Simulation summary

- gaseous NbH((CH3)3CN)(N(CH3)2)2: ωB97X-D3(BJ) dipole moment 2.54 D
- CuAu-ordered GaAlAs2 (P-4m2), Ta on Ga's site, an ordered alloy: DFT (r2SCAN) (remark: the spin is unsure) unpaired electrons (charge +2) 0.0, unpaired electrons (charge +1) 1, unpaired electrons (charge 0) 2, local moment on the Ta atom (charge +1, in its PAW sphere) 0.63 μB, local moment on the Ta atom (charge 0, in its PAW sphere) 1.19 μB
- isolated slab with 6 metal-atom layers built from bulk ferroelectric Pca21 ZrO₂ in the (001) orientation, polar c axis, 2 HCl adsorbed on each surface per 27 Å² cell, surfaces labeled by the as-cut polarization: r2SCAN+rVV10 (remark: not checked against measurements) energy of the crystal that it was cut from relative to the bulk monoclinic (P21/c) phase 34.8 meV per cation
- gas-phase protonolysis TS for MoBr₄ + HI → MoBr₃I + HBr, on the triplet potential energy surface: ωB97X-D3(BJ) H-Br distance (forming bond) 1.48 Å, H-Br Mayer bond order (forming bond) 0.79